First-principles data

formula & symmetry & functional & ⟨ε$_2$^inter⟩ (λ = 800–2500 nm) & average C$_{abs}$/V of a small sphere in water (λ = 700–1350 nm) [μm² per μm³] & average C$_{abs}$/V of a small sphere in water (λ = 400–700 nm) [μm² per μm³] \\
\hline
Ni$_4$P$_3$Sc & P4/mmm & r2SCAN & 18.2 & 8.4 & 16.4 \\
Te$_3$Zr$_2$ & R$\bar{3}$ & r2SCAN & 18.5 & 8.5 & 15.2 \\
In$_4$IrSr & Pmma & r2SCAN & 20.5 & 3.3 & 13.0 \\
AlMoZr & Amm2 & r2SCAN & 51.8 & 4.0 & 12.8 \\
C$_3$GeNb$_6$ & P2$_1$/m & r2SCAN & 46.3 & 4.3 & 12.7 \\
AgPd$_5$Sc$_2$ & Pbam & r2SCAN & 6.8 & 2.0 & 8.7 \\
C$_3$Mo$_2$Zr$_2$ & R$\bar{3}$m & r2SCAN & 27.0 & 6.9 & 12.1 \\
CaCu$_2$Ga$_2$ & P4/nmm & r2SCAN & 35.7 & 3.7 & 28.4 \\
Cu$_2$La$_4$O & I4/mmm & r2SCAN & 28.1 & 6.4 & 23.4 \\
In3Se2 & R-3m & r²SCAN+rVV10 & 17.1 & 7.28 & 10.8 \\
Cu$_4$Er$_3$Ge$_4$ & Immm & r2SCAN & 18.4 & 5.2 & 11.4 \\
Cu$_2$Si$_2$Y & I4/mmm & r²SCAN+rVV10 & 19.3 & 6.3 & 14.8 \\
Y4Pd3Al16 & P4/mmm & r2SCAN & 31.5 & 3.9 & 10.7 \\
GeTe2 & P-3m1 & r2SCAN & 55.2 & 1.2 & 13.6 \\
BaGaBi2 & Cmcm & r2SCAN & 16.3 & 8.8 & 17.0 \\
Fe$_5$Pt & Cmmm & r2SCAN & 31.1 & 4.9 & 16.3 \\
NiSc$_2$ & Fd$\bar{3}$m & r²SCAN+rVV10 & 36.2 & 5.4 & 13.9 \\
SiTiY & P4/nmm & r2SCAN & 19.1 & 5.5 & 14.6 \\
BiFeO & P2/c & r²SCAN+rVV10 & 43.5 & 2.8 & 20.6 \\
SnTeZr & P4/nmm & r2SCAN & 10.0 & 3.2 & 9.2 \\
C$_4$HfZr$_4$ & I4/m & r2SCAN & 19.3 & 6.0 & 16.0 \\
Co2Al & P-3m1 & r2SCAN & 23.8 & 4.5 & 20.3 \\
CoFe$_3$Nb$_2$ & P6$_3$/mmc & r2SCAN & 49.9 & 3.8 & 11.2 \\
Pd$_2$Sc$_7$Te$_2$ & Imm2 & r2SCAN & 29.3 & 6.7 & 19.7 \\